DFT results

InGaZnO4 (amorphous), Zn atom (bonded to 5 O; 3.42 Å from the defect) at an O vacancy (charge 0; the missing O was bonded to 1 In and 2 Zn; nearest metals Zn at 1.9 Å, In at 1.9 Å, Zn at 2.3 Å, Ga at 2.8 Å and Ga at 3.0 Å) by DFT (r2SCAN) (remark: such values missed their lab check; a learned potential made the glass; the sign means little, as η is near 1) -> C_Q(⁶⁷Zn) 24.2 MHz, asymmetry parameter η of the electric field gradient tensor 0.99
otherwise clean Si(001)-2×1, reaction SiH2CH3* → SiH2* + CH3* (decomposition of an adsorbed fragment; the group's CH3 moves to a surface Si atom that is bonded to its site, and its Si atom bonds to a surface Si atom that is bonded to its site) at neighbouring atoms of two dimers in one row (Si-SiH2CH3 and Si-H), 2.36 nm² cell by RPBE//r²SCAN+rVV10 (remark: not checked against measurements; a bare dimer is flat rather than buckled in some state) -> energy of the products relative to the reactants 0.12 eV, best-site reaction energy to the product, among the sites sampled -0.56 eV
alpha-Al2O3 [R-3c], Sb on Al's site, charge -1, spin 1/2, about C3 symmetry, nucleus: O with 3 Al at 1.81 to 1.92 Å and 1 Sb at 2.08 Å, 2.08 Å from the atom with the most spin, mean of 3 alike by r²SCAN on HSE06 geometries (remark: in a test radical the isotropic part was over 25% off the all-electron value) -> Fermi contact hyperfine coupling a_iso of ¹⁷O 4.13 MHz, anisotropic ¹⁷O hyperfine coupling constant b (A∥ = a + 2b) -3.91 MHz
Co(0001) with one atom added on the surface, added Co atom (originally bonded to 3 Co) carrying 1 PF3, A = 1.31 nm² per surface cell by r²SCAN+rVV10 (remark: a state may be metastable) -> net Bader charge on the Co atom 0.18 e, net Bader charge of all ligands -0.06 e, Co atom outward displacement 0.08 Å, length of the shortest bond between Co and a surface atom 2.29 Å, Nb(Co–surface), remaining 3
Mn adatom on W(110), prior to any reaction with the substrate by r²SCAN+rVV10 (remark: this method missed its lab check) -> energy required to remove the adatom from the surface to vacuum as a free atom 3.51 eV
amorphous SiO2 with 4.1 F per nm², ligand transfer F* + SiCl4 → Cl* + SiFCl3, which hands Cl to a top Si atom (originally bonded to 3 O and 1 F), 1.45 nm² cell by RPBE//r²SCAN+rVV10 (remark: r2SCAN+rVV10 missed its lab check on barriers; one patch of a glass that a learned potential made) -> activation energy from the adsorbed state 2.03 eV, transition-state energy relative to the separated reactants 2.43 eV, backward barrier from the adsorbed product state 0.72 eV, effective barrier including desorption, defined as the largest rise from any state to a later state 2.43 eV
first saddle point along the Si–O bond-breaking path for Si(OH)F2-OSi(OH)3 (SiO2 cluster model) + H2O in the aqueous phase, 3 further explicit waters, in pure water, associative path; at this point: Si-O forms by ωB97M-V/SMD//B3LYP-D4 -> Si-O Wiberg bond order (bond to the leaving group) 0.73, q_IAO(central Si) 2.02 e, partial charge on the leaving oxygen from intrinsic atomic orbital analysis -1.02 e, Wiberg bond order of the Si–O bond being formed 0.23
4H-SiC [P63mc], Hg on Si's site, on the hexagonal site of Si, net spin 1 μB at charge -1 and 0 μB at charge -2 by DD-r²SCAN (remark: from an extrapolated curve; such barriers missed their lab check, and real ones can be far lower) -> classical barrier for hole capture at charge state -2 (configuration-coordinate diagram) 2.03 eV
Al(CH3CH(CH2)CH3)(N(CH3)2) adsorbed on Al-terminated Al3Ti(110) by RPBE//rev-vdW-DF2 (remark: the same calculation in rev-vdW-DF2 missed its lab check) -> reaction energy to form it from solid aluminum and gaseous CH4, NH3 and H2 4.44 eV
the reaction H2* → 2 H* on Al-terminated RuAl(100) by rev-vdW-DF2 (remark: this method missed its lab check) -> ETS − EIS, with the adsorbed reactant as initial state 0.86 eV, transition-state energy referenced to the vapor-phase reactant 0.81 eV
amorphous Ga-Zn oxide (Ga:Zn = 1:5), Ga atom (bonded to 4 O; 3.36 Å from the defect) at interstitial H (charge -1; as H on metal; nearest metals Zn at 1.7 Å, Zn at 1.8 Å, Zn at 2.6 Å, Zn at 3.3 Å and Zn at 3.3 Å) by DFT (r2SCAN) (remark: such values missed their lab check; a learned potential made the glass; usually not the lowest form at this charge) -> ⁷¹Ga quadrupolar coupling constant C_Q 9.7 MHz, asymmetry parameter η of the electric field gradient tensor 0.11
elementary step Ru(CH2CHCHCH2)(CO)3* + * → Ru(CH2CHCHCH2)(CO)2* + CO* on Ru(0001) by r²SCAN+rVV10//rev-vdW-DF2 (remark: the same calculation in rev-vdW-DF2 missed its lab check) -> ETS − EIS, with the adsorbed reactant as initial state 0.76 eV, transition-state energy referenced to the vapor-phase reactant -4.12 eV
HfO2 in the polar orthorhombic Pca2_1 phase, in-plane lattice fixed to the polar phase's (001) plane at -3% biaxial strain, most stable orientation of this phase by DFT-PBEsol (remark: not checked against measurements) -> calculated VBM–CBM gap 4.27 eV
C [Fd-3m], under a constant hydrostatic pressure of 8 GPa, in shear on (111) along [11-2], other stresses relaxed, stress and strain counted from the hydrostatic state by DFT (r2SCAN) -> true stress in shear at 34.1% strain 99.2 GPa
elementary step MoO2(CH3)Cl* + * → MoO2Cl* + CH3* on Mo(110) by r²SCAN+rVV10//rev-vdW-DF2 (remark: the same calculation in rev-vdW-DF2 missed its lab check; the barrier may be too low, as DFT didn't follow the whole path) -> ETS − EIS, with the adsorbed reactant as initial state 0.37 eV
inverse spinel zinc orthostannate [No. 91], Cl dopant on an O site, 8d lattice site, coordination shell of 3 zinc and 1 tin atoms, mean neighbour distance 2.04 Å by DD-RSH-CAM (remark: a further charge may be stable; this method missed its lab check) -> maximum stable charge state 1 e, minimum stable charge state 0.00 e